Simulation summary

cesium lithium uranium sulfide (Cs2Li2US4) (C2/m, monoclinic) by r2SCAN+rVV10 => zz component of the Cs electric-field-gradient tensor in its principal axis system -7.79 ×10²¹ V/m², EFG asymmetry (Cs) 0.03, absolute value of the nuclear quadrupole coupling constant of cesium 0.646 MHz, highest Cs NQR frequency 0.138 MHz, zz component of the Li electric-field-gradient tensor in its principal axis system 0.055 ×10²¹ V/m², EFG asymmetry (Li) 0.94
PbMnO(BO3) (Pnma) by r2SCAN + SOC => magnetic anisotropy constant K 0.33 MJ/m³, magneto-crystalline anisotropy energy E_MCA 0.18 meV per magnetic atom, magnetic anisotropy field H_K 1.6 T, magnetic hardness parameter κ 1.21, theoretical limit of the magnetic energy product (BH)_max 57 kJ/m³
LaV(PO4)2 (C2/m, monoclinic) by r2SCAN + SOC => magnetic anisotropy constant K 0.018 MJ/m³, magneto-crystalline anisotropy energy E_MCA 0.017 meV per magnetic atom
Ba3In2O6(001) [I4/mmm] covered by AlGaAs2(001) [P-4m2] [zincblende (100)] by r2SCAN+rVV10 => work of separation W_sep 1.36 J/m^2